First-principles data

crystal  space group  functional  result
Sc3TeSe  P21/m  r²SCAN  fractional change in magnetic moment per fractional change in volume 1.90; bulk modulus −V(∂P/∂V) 68.9 GPa
Sc5PtAu4  P4/mmm  r²SCAN  density of states at the Fermi level with spin-orbit coupling 0.58 per eV per atom
CsNiPO4·6H2O  F-43m  r2SCAN+U  valence band effective density of states Nv at 300 K 1.4e+21 per cm³; energy offset ΔE to the next same-spin valence band 0.04 eV; energy separation between the spin-up and spin-down valence-band maxima 0.10 eV
cadmium orthovanadate  Cmce  HSE  calculated minimum vertical gap between the valence and conduction bands 4.43 eV; calculated band gap with SOC 4.27 eV